DFT results

[Cr(C2O4)(OH)(H2O)3] in water, octahedral, quartet, ligand bound by 2 carboxyl O; ligand, in any protonation state: oxalate | ωB97M-V/SMD//B3LYP-D4 with no outer waters | ε_HOMO -9.904 eV | LUMO energy (may be a diffuse state) 0.585 eV | solvation free energy (continuum model) -257.2 kJ mol⁻¹ | electric dipole moment 20.63 D
aqueous [Pd(SO4)(OH)(H2O)2]⁻, square planar, singlet, ligand bound by 1 sulfuryl O; ligand, in any protonation state: sulfate | ωB97M-V/SMD//B3LYP-D4 with no outer waters | ε_HOMO -9.511 eV | LUMO energy (may be a diffuse state) 0.187 eV | solvation free energy (continuum model) -395.6 kJ mol⁻¹ | electric dipole moment μ (centre-of-mass origin) 19.69 D
[RuO2(H2PO4)(OH)(H2O)] in water, trigonal bipyramidal, singlet, ligand bound by 1 phosphoryl O, protonated at phosphoryl O ×2; ligand, in any protonation state: phosphate | ωB97M-V/SMD//B3LYP-D4 with no outer waters (remark: a closed shell was kept, though an open one is lower) | ε_HOMO -10.312 eV | LUMO energy (may be a diffuse state) -2.203 eV | solvation free energy (continuum model) -125.2 kJ mol⁻¹ | electric dipole moment 5.51 D
[Cd(H2PO4)2(H2O)4] in water, octahedral, singlet, ligand bound by 2 phosphoryl O, protonated at phosphoryl O ×4; ligand, in any protonation state: phosphate | ωB97M-V/SMD//B3LYP-D4 with no outer waters | ε_HOMO -10.538 eV | LUMO energy (may be a diffuse state) 0.397 eV | solvation free energy (continuum model) -228.9 kJ mol⁻¹ | electric dipole moment 17.60 D